DFT results

* interstitial H in a non-crystalline In-Ga-Zn mixed oxide (In:Ga:Zn = 3:1:2 by moles of metal), Fermi level at the conduction band minimum, against ½H2: HSE06 (remark: a learned potential made the glass; the activation energy is too high, to judge by measurements) standard deviation among samples of the sum E_f(most stable site) + long-range Em, charge +1 0.15 eV
* MoO(OH)I2 adsorbed on the Mo(321) surface: optB88-vdW//rev-vdW-DF2 (remark: the same calculation in rev-vdW-DF2 missed its lab check; a bond is so stretched that an adsorbate may be little more than its pieces; some starts fell apart, so it may be short-lived) reaction energy to form it from solid molybdenum and gaseous HI, H2O and H2 -7.84 eV
* tetragonal zirconium(IV) oxide, Pd(Zr): DD-RSH-CAM dNN(Pd–O) at q = -4 2.01 Å, off-center distance of the Pd dopant, charge state -4 1.15 Å
* the gas-phase ion-pair formation e⁻ + Si(O)MeCl → SiOCl⁻ + CH3⁺ + e⁻: PBE0-D3(BJ)//ωB97X-D3(BJ) (remark: not checked against measurements) thermochemical threshold at 0 K 10.55 eV
* aqueous Si-Si cleavage reaction between HCl and the SiH2(SiH3)-SiH3 cluster model of silicon, 3 further explicit waters, etchant at 1 mol/L, its parts already together, direct path with no adduct: LC-ωPBE-D3(BJ)/SMD//B3LYP-D4 (remark: this method missed its lab check) Δ‡G at 25 °C (greatest increase from the reactants or any preceding local minimum) 135.0 kJ/mol, lg(k/s⁻¹) per bond from Eyring theory at 25 °C and c(preassociated etchant) = 1 mol/L -10.9
* amorphous-phase InGaZnO4, Ga atom (bonded to 4 O; 3.60 Å from the defect) at an O vacancy (charge +2; the missing O was bonded to 2 In and 1 Ga; nearest metals In at 2.3 Å, In at 2.5 Å, Ga at 3.0 Å, In at 3.2 Å and Ga at 3.4 Å): r2SCAN (remark: not checked against measurements; a learned potential made the glass; without the cell's charged background, about 0.2 eV higher per unit of positive charge; with the core hole its sign may differ) ΔEB(Ga 1s, initial state) with respect to the pristine-film Ga average 0.07 eV, initial-state ΔBE(Ga 1s) vs. the same atom without the defect 0.20 eV
* a-Ga-Zn-O (cation ratio Ga:Zn = 5:1), O atom (bonded to 2 Ga and 1 Zn; to 1 Ga and 2 Zn without the defect; 3.41 Å from the defect) at interstitial H (charge -1; as a hydroxyl; nearest metals Ga at 2.4 Å, Ga at 2.4 Å, Zn at 2.9 Å, Ga at 2.9 Å and Ga at 3.3 Å): HSE06 on r2SCAN geometries (remark: such values missed their lab check; a learned potential made the glass; metals trap two of the electrons, and in HSE06 such forms are almost never as stable as charge +1) ¹⁷O quadrupole coupling C_Q (eQV_zz/h) 5.25 MHz
* MnP-type nickel monosilicide (Pnma, orthorhombic), Ge(Si): PBEsol (remark: not checked against measurements) relaxation volume ΔV_rel 2.6 Å3, formation energy sensitivity to equibiaxial tensile strain in the (001) plane, ∂E_form/∂ε -31 meV/%, ∂E_form/∂ε for [100] uniaxial loading with free lateral relaxation, tensile strain positive -11 meV/%